compound  symmetry  case  method  remark  result
AuCoIr2La6  No. 146  -  DFT (LDA)  -  density of electronic states g(E) within roughly 0.4 eV on either side of the Fermi level 0.812 states/eV per atom
CoGaMn2  No. 216  Ti-for-Co substitution (Ti_Co), 25% Ti  PBEsol+SOC  doubtful  density of electronic states g(E) within roughly 0.4 eV on either side of the Fermi level 1.034 states/eV per atom; total magnetic moment per cell 25.85 μ_B; largest on-site spin moment 3.113 μ_B; highest atom-resolved orbital moment mL in absolute value 0.062 μ_B
Au4GaSnSb2  I4/mmm  -  DFT (r2SCAN)  -  density of electronic states g(E) within roughly 0.4 eV on either side of the Fermi level 0.432 states/eV per atom
Hf2Ta4C5  C2/m  B substituting for C (next to 6 Hf), 1 in 15  DFT (r2SCAN)  -  density of electronic states g(E) within roughly 0.4 eV on either side of the Fermi level 0.324 states/eV per atom